Calculated properties

Formula & Space group & System & experimental value & Method & Remark & Result \\
\hline
TaWMo2 & Fm-3m & - & - & DFT (r2SCAN) & without LO-TO splitting & ω_max(Γ) 238 1/cm \\
InVNAs & P3m1 & - & - & DFT (r2SCAN) & doubtful & DOS within ~0.2 eV of E_F 0.804 states/eV per atom; average v_F 3.741 10⁵ m/s \\
cubic PbF2 & - & external pressure of 20 GPa & PbF2 (CaF2 type, Fm-3m) at ambient pressure: band gap = 5.0 eV (approximate) & DFT (LDA) & - & theoretical VBM–CBM gap 4.0 eV \\
alpha-MgH2 & P42/mnm & - & - & DFT-PBEsol & - & theoretical lowest direct band-gap energy E_dir 4.403 eV \\